## amorphous phase of In-Ga-Zn-O with 2:3:1 cation stoichiometry, O atom (bonded to 2 In and 2 Ga; 3.27 Å from the defect) at an O vacancy (charge +2; the missing O was bonded to 1 In and 2 Ga; nearest metals Ga at 2.3 Å, Ga at 2.4 Å, In at 2.6 Å, Zn at 2.8 Å and Ga at 3.1 Å)
r2SCAN results
remark: such values missed their lab check; a learned potential made the glass; includes a lasting rearrangement of the glass
C_Q (e²qQ/h) of ¹⁷O: 3.75 MHz
η_Q: 0.72

## amorphous In-Ga-O with In:Ga = 3:1, O atom (bonded to 3 In and 1 Ga; 2.34 Å from the defect) at an O vacancy (charge +2; the missing O was bonded to 3 In and 1 Ga; nearest metals In at 2.1 Å, In at 2.2 Å, In at 2.6 Å, Ga at 2.6 Å and In at 3.6 Å)
LAK on r²SCAN geometries results
remark: such values missed their lab check; a learned potential made the glass
C_Q (e²qQ/h) of ¹⁷O: 3.33 MHz

## amorphous In-Ga-O with In:Ga = 1:2, O atom (bonded to 3 Ga; to 1 In and 3 Ga without the defect; 2.50 Å from the defect) at an O vacancy holding one H (charge -1; as H on metal; the missing O was bonded to 3 Ga; nearest metals Ga at 1.9 Å, Ga at 2.1 Å, Ga at 2.4 Å, Ga at 2.7 Å and Ga at 3.4 Å)
r2SCAN results
remark: such values missed their lab check; a learned potential made the glass; it may ionize in a larger cell; metals trap two of the electrons, and in HSE06 such forms are almost never as stable as charge +1
C_Q (e²qQ/h) of ¹⁷O: -3.95 MHz
η_Q: 0.89

## amorphous Ga-Zn-O with Ga:Zn = 1:5, O atom (bonded to 3 Ga; 2.82 Å from the defect) at an O vacancy holding one H (charge +1; as H on metal; the missing O was bonded to 2 Ga and 1 Zn; nearest metals Ga at 1.7 Å, Zn at 2.0 Å, Ga at 2.9 Å, Zn at 3.1 Å and Ga at 3.4 Å)
LAK on r²SCAN geometries results
remark: such values missed their lab check; a learned potential made the glass
C_Q (e²qQ/h) of ¹⁷O: 5.32 MHz

## amorphous In-Ga oxide (In:Ga = 1:1), O atom (bonded to 2 In and 1 Ga at 1.84 to 2.06 Å), defect-free, quenched sample 5
HSE06 on r²SCAN geometries results
remark: such values missed their lab check; a learned potential made the glass
C_Q (e²qQ/h) of ¹⁷O: 5.40 MHz

## amorphous phase of In-Ga-Zn-O with 1:1:2 cation stoichiometry, O atom (bonded to 2 Ga and 1 Zn; 3.16 Å from the defect) at an O vacancy with one H 3.7 Å away (charge -1; as H on metal; the missing O was bonded to 2 Ga and 1 Zn; the metals nearest to the vacant site are Zn at 1.4 Å, In at 1.9 Å, Zn at 2.3 Å, Ga at 3.0 Å and Zn at 3.3 Å)
LAK on r²SCAN geometries results
remark: such values missed their lab check; a learned potential made the glass; metals trap two of the electrons, and in HSE06 such forms are almost never as stable as charge +1
C_Q (e²qQ/h) of ¹⁷O: 5.11 MHz

## amorphous Ga-Zn-O with Ga:Zn = 5:1, O atom (bonded to 2 Ga and 1 Zn; 3.77 Å from the defect) at interstitial H (charge +1; as a hydroxyl; nearest metals Ga at 2.5 Å, Ga at 2.5 Å, Ga at 2.8 Å, Zn at 3.1 Å and Zn at 3.3 Å)
HSE06 on r²SCAN geometries results
remark: such values missed their lab check; a learned potential made the glass
C_Q (e²qQ/h) of ¹⁷O: 6.16 MHz

## amorphous phase of In-Ga-Zn-O with 5:1:6 cation stoichiometry, O atom (bonded to 1 In and 3 Zn; 3.21 Å from the defect) at interstitial H (charge -1; as a hydroxyl; nearest metals Zn at 2.6 Å, In at 2.7 Å, Ga at 2.8 Å, Zn at 2.8 Å and In at 2.8 Å)
LAK on r²SCAN geometries results
remark: such values missed their lab check; a learned potential made the glass; it may ionize in a larger cell; metals trap two of the electrons, and in HSE06 such forms are almost never as stable as charge +1; the sign means little, as η is near 1
C_Q (e²qQ/h) of ¹⁷O: 2.44 MHz

## amorphous In-Zn-O with In:Zn = 2:1, O atom (bonded to 2 In and 2 Zn; 3.56 Å from the defect) at interstitial H (charge -1; as H on metal; nearest metals In at 1.8 Å, In at 2.1 Å, In at 2.4 Å, Zn at 3.0 Å and Zn at 3.1 Å)
HSE06 on r²SCAN geometries results
remark: such values missed their lab check; a learned potential made the glass; usually not the lowest form at this charge
C_Q (e²qQ/h) of ¹⁷O: -2.42 MHz

## amorphous In-Ga-Zn oxide (In:Ga:Zn = 1:4:1), O atom (bonded to 1 In and 3 Ga; 2.68 Å from the defect) at an O vacancy (charge 0; the missing O was bonded to 2 Ga; nearest metals Ga at 1.7 Å, Ga at 1.7 Å, Zn at 2.7 Å, Ga at 2.9 Å and Zn at 3.1 Å)
r2SCAN results
remark: such values missed their lab check; a learned potential made the glass
C_Q (e²qQ/h) of ¹⁷O: 3.67 MHz
η_Q: 0.84

## amorphous In-Ga-Zn oxide (In:Ga:Zn = 1:3:2), O atom (bonded to 2 In and 1 Ga; 3.19 Å from the defect) at an O vacancy with one H 2.1 Å away (charge -1; as H on metal; the missing O was bonded to 1 In, 1 Ga and 1 Zn; the metals nearest to the vacant site are Zn at 1.5 Å, Ga at 1.6 Å, In at 2.4 Å, Ga at 3.1 Å and Zn at 3.3 Å)
LAK on r²SCAN geometries results
remark: such values missed their lab check; a learned potential made the glass; the structure isn't a minimum in HSE06; metals trap two of the electrons, and in HSE06 such forms are almost never as stable as charge +1
C_Q (e²qQ/h) of ¹⁷O: 4.72 MHz

## a-InGaZnO4 (low density, 5.24 g/cc), O atom (bonded to 2 In and 2 Ga; 3.74 Å from the defect) at an O vacancy with one H 2.4 Å away (charge -1; as H on metal; the missing O was bonded to 1 Ga and 2 Zn; the metals nearest to the vacant site are Zn at 1.5 Å, Ga at 1.6 Å, Zn at 1.6 Å, Zn at 3.5 Å and Ga at 3.6 Å)
r2SCAN results
remark: such values missed their lab check; a learned potential made the glass; metals trap two of the electrons, and in HSE06 such forms are almost never as stable as charge +1
C_Q (e²qQ/h) of ¹⁷O: -2.35 MHz
η_Q: 0.79

## amorphous In-Ga-O with In:Ga = 1:5, O atom (bonded to 3 Ga; 2.87 Å from the defect) at an O vacancy holding one H (charge -1; as H on metal; the missing O was bonded to 1 In and 2 Ga; nearest metals Ga at 1.8 Å, In at 2.1 Å, Ga at 2.1 Å, Ga at 3.4 Å and Ga at 3.6 Å)
r2SCAN results
remark: such values missed their lab check; a learned potential made the glass; metals trap two of the electrons, and in HSE06 such forms are almost never as stable as charge +1
C_Q (e²qQ/h) of ¹⁷O: 5.59 MHz
η_Q: 0.30

## amorphous phase of In-Ga-Zn-O with 1:3:6 cation stoichiometry, O atom (bonded to 4 Zn; 3.48 Å from the defect) at interstitial H (charge -1; as H on metal; nearest metals Zn at 1.6 Å, Zn at 1.8 Å, Ga at 2.5 Å, Zn at 3.1 Å and Zn at 3.3 Å)
r2SCAN results
remark: such values missed their lab check; a learned potential made the glass; usually not the lowest form at this charge
C_Q (e²qQ/h) of ¹⁷O: 1.03 MHz
η_Q: 0.18

## amorphous In-Ga-O with In:Ga = 2:1, O atom (bonded to 2 In and 1 Ga; to 3 In without the defect; 2.40 Å from the defect) at interstitial H (charge -1; as H on metal; nearest metals In at 1.8 Å, In at 2.0 Å, Ga at 2.7 Å, In at 3.5 Å and In at 3.6 Å)
r2SCAN results
remark: such values missed their lab check; a learned potential made the glass; usually not the lowest form at this charge; includes a lasting rearrangement of the glass
C_Q (e²qQ/h) of ¹⁷O: 5.86 MHz
η_Q: 0.40

## amorphous phase of In-Ga-Zn-O with 4:1:1 cation stoichiometry, O atom (bonded to 3 In; 2.75 Å from the defect) at an O vacancy (charge +2; the missing O was bonded to 3 In; nearest metals In at 2.3 Å, In at 2.4 Å, In at 2.8 Å, In at 3.6 Å and In at 3.6 Å)
HSE06 on r²SCAN geometries results
remark: such values missed their lab check; a learned potential made the glass; includes a lasting rearrangement of the glass
C_Q (e²qQ/h) of ¹⁷O: 4.79 MHz

## amorphous In-Zn-O with In:Zn = 1:2, O atom (bonded to 1 In and 3 Zn; 2.93 Å from the defect) at an O vacancy holding one H (charge +1; as H on metal; the missing O was bonded to 2 In and 1 Zn; nearest metals Zn at 1.8 Å, In at 2.0 Å, In at 2.3 Å, In at 3.2 Å and Zn at 3.5 Å)
HSE06 on r²SCAN geometries results
remark: such values missed their lab check; a learned potential made the glass; the sign means little, as η is near 1
C_Q (e²qQ/h) of ¹⁷O: 2.43 MHz

## amorphous In-Zn-O with In:Zn = 5:1, O atom (bonded to 3 In; 3.42 Å from the defect) at interstitial H (charge -1; as a hydroxyl; nearest metals Zn at 2.5 Å, Zn at 2.6 Å, In at 2.7 Å, In at 2.7 Å and In at 2.8 Å)
HSE06 on r²SCAN geometries results
remark: such values missed their lab check; a learned potential made the glass; it may ionize in a larger cell; metals trap two of the electrons, and in HSE06 such forms are almost never as stable as charge +1
C_Q (e²qQ/h) of ¹⁷O: 4.45 MHz

## amorphous phase of In-Ga-Zn-O with 2:1:2 cation stoichiometry, O atom (bonded to 2 Ga and 1 Zn; 2.36 Å from the defect) at an O vacancy (charge +2; the missing O was bonded to 2 In and 1 Ga; nearest metals Ga at 2.0 Å, In at 2.4 Å, In at 2.4 Å, Zn at 3.1 Å and Ga at 3.3 Å)
LAK on r²SCAN geometries results
remark: such values missed their lab check; a learned potential made the glass
C_Q (e²qQ/h) of ¹⁷O: 4.74 MHz

## amorphous phase of In-Ga-Zn-O with 3:2:1 cation stoichiometry, O atom (bonded to 1 In and 2 Ga; 2.58 Å from the defect) at interstitial H (charge -1; as H on metal; nearest metals Ga at 1.7 Å, Zn at 1.7 Å, Ga at 2.4 Å, In at 2.9 Å and In at 2.9 Å)
HSE06 on r²SCAN geometries results
remark: such values missed their lab check; a learned potential made the glass; usually not the lowest form at this charge
C_Q (e²qQ/h) of ¹⁷O: 4.96 MHz

## amorphous Ga-Zn-O with Ga:Zn = 1:1, O atom (bonded to 1 Ga and 2 Zn; 2.79 Å from the defect) at an O vacancy (charge 0; the missing O was bonded to 1 Ga and 2 Zn; nearest metals Zn at 1.4 Å, Ga at 1.7 Å, Zn at 1.9 Å, Ga at 3.1 Å and Ga at 3.4 Å)
LAK on r²SCAN geometries results
remark: such values missed their lab check; a learned potential made the glass
C_Q (e²qQ/h) of ¹⁷O: 3.89 MHz

## amorphous Ga-Zn-O with Ga:Zn = 1:2, O atom (neighbours Ga at 1.85 Å (which has 4 O), Ga at 1.91 Å (3 O), Zn at 1.94 Å (4 O); 3.21 Å from the defect) at an O vacancy (charge 0; the missing O was bonded to 3 Ga; nearest metals Ga at 1.4 Å, Ga at 1.7 Å, Ga at 2.4 Å, Zn at 3.4 Å and Zn at 3.7 Å)
HSE06 on r²SCAN geometries results
remark: such values missed their lab check; a learned potential made the glass; includes a lasting rearrangement of the glass
C_Q (e²qQ/h) of ¹⁷O: 5.94 MHz
η_Q: 0.64

## amorphous Ga2O3, O atom (neighbours Ga at 1.84 Å (which has 4 O), Ga at 1.91 Å (4 O), Ga at 2.01 Å (3 O); 2.95 Å from the defect) at an O vacancy (charge 0; the missing O was bonded to 3 Ga; nearest metals Ga at 1.4 Å, Ga at 1.5 Å, Ga at 2.3 Å, Ga at 3.3 Å and Ga at 3.3 Å)
LAK on r²SCAN geometries results
remark: such values missed their lab check; a learned potential made the glass
C_Q (e²qQ/h) of ¹⁷O: 5.70 MHz
η_Q: 0.51

## amorphous In-Ga-Zn oxide (In:Ga:Zn = 3:1:1), O atom (bonded to 1 In and 2 Ga; 3.92 Å from the defect) at an O vacancy with one H 3.6 Å away (charge -1; as H on metal; the missing O was bonded to 2 In and 1 Zn; the metals nearest to the vacant site are In at 1.6 Å, In at 2.1 Å, In at 2.2 Å, Zn at 2.6 Å and Zn at 3.1 Å)
HSE06 on r²SCAN geometries results
remark: such values missed their lab check; a learned potential made the glass; it may ionize in a larger cell; metals trap two of the electrons, and in HSE06 such forms are almost never as stable as charge +1
C_Q (e²qQ/h) of ¹⁷O: 3.41 MHz

## a-In2O3, O atom (of a hydroxyl; neighbours In at 2.23 Å (which has 5 O), In at 2.27 Å (6 O), In at 2.42 Å (6 O); H at 0.993 Å; 0.99 Å from the defect) at interstitial H (charge -1; as a hydroxyl; nearest metals In at 2.6 Å, In at 2.7 Å, In at 2.7 Å, In at 2.8 Å and In at 2.9 Å)
LAK on r²SCAN geometries results
remark: such values missed their lab check; a learned potential made the glass; it may ionize in a larger cell; metals trap two of the electrons, and in HSE06 such forms are almost never as stable as charge +1; includes a lasting rearrangement of the glass
C_Q (e²qQ/h) of ¹⁷O: -4.16 MHz
η_Q: 0.10

## amorphous phase of In-Ga-Zn-O with 1:1:4 cation stoichiometry, O atom (bonded to 1 Ga and 3 Zn; 3.59 Å from the defect) at an O vacancy (charge 0; the missing O was bonded to 3 Zn; nearest metals Zn at 1.6 Å, Zn at 1.7 Å, Zn at 2.1 Å, Zn at 3.0 Å and Zn at 3.0 Å)
HSE06 on r²SCAN geometries results
remark: such values missed their lab check; a learned potential made the glass
C_Q (e²qQ/h) of ¹⁷O: 4.23 MHz

## amorphous In-Zn oxide (In:Zn = 1:5), O atom (bonded to 4 Zn; 3.22 Å from the defect) at interstitial H (charge -1; as a hydroxyl; nearest metals Zn at 2.4 Å, Zn at 2.5 Å, Zn at 2.7 Å, Zn at 2.8 Å and In at 2.8 Å)
HSE06 on r²SCAN geometries results
remark: such values missed their lab check; a learned potential made the glass; it may ionize in a larger cell; metals trap two of the electrons, and in HSE06 such forms are almost never as stable as charge +1; includes a lasting rearrangement of the glass
C_Q (e²qQ/h) of ¹⁷O: 2.75 MHz

## amorphous phase of In-Ga-Zn-O with 5:1:3 cation stoichiometry, O atom (bonded to 3 In and 1 Zn; 2.96 Å from the defect) (the higher in coupling of 2 such) at an O vacancy with one H 3.8 Å away (charge -1; as H on metal; the missing O was bonded to 1 Ga and 2 Zn; the metals nearest to the vacant site are In at 1.6 Å, In at 1.8 Å, Zn at 1.9 Å, Zn at 3.5 Å and In at 3.6 Å)
LAK on r²SCAN geometries results
remark: such values missed their lab check; a learned potential made the glass; it may ionize in a larger cell; metals trap two of the electrons, and in HSE06 such forms are almost never as stable as charge +1
C_Q (e²qQ/h) of ¹⁷O: 2.54 MHz

## amorphous In-Ga-Zn oxide (In:Ga:Zn = 10:1:1), O atom (bonded to 3 In and 1 Ga; 2.79 Å from the defect) at an O vacancy (charge +2; the missing O was bonded to 4 In; nearest metals In at 2.0 Å, In at 2.2 Å, In at 2.3 Å, In at 2.3 Å and Ga at 3.4 Å)
LAK on r²SCAN geometries results
remark: such values missed their lab check; a learned potential made the glass
C_Q (e²qQ/h) of ¹⁷O: -0.82 MHz

## amorphous Ga-Zn-O with Ga:Zn = 2:1, O atom (neighbours Ga at 1.86 Å (which has 4 O), Ga at 1.87 Å (4 O), Ga at 1.92 Å (4 O); 3.98 Å from the defect) at an O vacancy holding one H (charge +1; as H on metal; the missing O was bonded to 2 Ga and 1 Zn; nearest metals Ga at 1.7 Å, Zn at 2.0 Å, Ga at 2.5 Å, Zn at 2.9 Å and Ga at 3.1 Å)
r2SCAN results
remark: such values missed their lab check; a learned potential made the glass; includes a lasting rearrangement of the glass
C_Q (e²qQ/h) of ¹⁷O: 5.55 MHz
η_Q: 0.36

## amorphous phase of In-Ga-Zn-O with 2:1:3 cation stoichiometry, O atom (bonded to 3 In and 1 Zn at 2.02 to 2.39 Å), pristine, quenched model 5
r2SCAN results
remark: such values missed their lab check; a learned potential made the glass
C_Q (e²qQ/h) of ¹⁷O: 2.94 MHz
η_Q: 0.50

## amorphous In-Zn-O with In:Zn = 1:3, O atom (bonded to 4 Zn; 3.59 Å from the defect) at an O vacancy (charge 0; the missing O was bonded to 2 In and 2 Zn; nearest metals In at 1.5 Å, In at 2.0 Å, Zn at 2.5 Å, Zn at 2.9 Å and Zn at 3.0 Å)
r2SCAN results
remark: such values missed their lab check; a learned potential made the glass; includes a lasting rearrangement of the glass
C_Q (e²qQ/h) of ¹⁷O: 1.95 MHz
η_Q: 0.68